Task: estimate the r2SCAN+rVV10 result for TiN(100) slab, initially bare, with Br surface coverage of 2.8 atoms per square nanometre (0.71 nm² slab cell).
Answer: work function 5.30 eV and modification-induced work function change, ΔΦ 2.50 eV

Q: What does optB88-vdW//r2SCAN+rVV10 give for HfI4 adsorbed on a full inhibitor layer of pyridine (bound by pyridine → C5H4N* + ½ H2; 4.7 per nm²) on W (110), bare (in-plane cell area 1.48 nm²) (remark: not checked against measurements)?
A: The ΔE_ads for the molecularly adsorbed state (negative = stable) is -0.62 eV.

Task: estimate the RPBE result for CH2 adsorbed on bare cubic TaN(100), distorted (coverage 0.65 per nm², intact) (remark: the thin slab distorts; the surface is metastable, as it has a lower form).
Answer: shortest C_ads–Ta_surf bond distance 2.24 angstrom

Task: estimate the HSE06 on r2SCAN geometries result for a Zn atom (bonded to 4 O and 1 H; to 5 O without the defect; 1.66 Å from the defect) at an O vacancy holding one H (charge -1; as H on metal; the missing O was bonded to 2 Ga and 1 Zn; nearest metals Ga at 1.6 Å, Ga at 1.7 Å, Zn at 2.1 Å, Zn at 2.6 Å and Zn at 3.5 Å) in amorphous Ga-Zn mixed oxide with a molar Ga-to-Zn ratio of 1:2 (remark: such values missed their lab check; a learned potential made the glass; metals trap two of the electrons, and in HSE06 such forms are almost never as stable as charge +1).
Answer: C_Q(⁶⁷Zn) 22.4 MHz